First-principles data

1. (111) L12 Au<sub>3</sub>Cu surface, 9.2 Å slab: RPBE electron work function 4.80 eV
2. HfPtSi2 (space group Pmn21), (010) surface, 22.8 Å film: DFT-r2SCAN (remark: doubtful: it includes the strain energy of another functional's geometry) γ<sub>surf</sub> 1.87 J m⁻²
3. low cristobalite (SiO<sub>2</sub>), (001) slab, 8.6 Å slab: DFT (LDA) CBM depth below vacuum 4.48 eV [expt.: SiO2 (amorphous): electron affinity = 0.9 eV (300 K, approximate)]
4. ZnPt (space group No. 198): DFT-PBEsol ΔE<sub>f</sub> -0.44 eV atom⁻¹
5. (101) AgO surface (space group No. 131), 11.1 Å slab: DFT-PBE density of states N(E) averaged over approximately E<sub>F</sub> ± 0.2 eV 0.488 states/eV per atom
6. Ti3GeO8 (space group P3m1): rigid-ion Morse (force field) mean atomic volume 22.6 Å³/atom
7. ordered ZnTe<sub>0.25</sub>Se<sub>0.75</sub> (space group No. 215), indium at the zinc position, 1 of 16 replaced: DFT-PBE unit-cell edge length a 5.901 angstrom, mean distance between the dopant and its 4 nearest neighbours 2.789 angstrom, atomic volume change ΔΩ/Ω<sub>0</sub> 2.480 %
8. AgSrN (space group No. 131): DFT-PBE unit-cell edge length a 4.101 angstrom, unit-cell parameter c 7.209 angstrom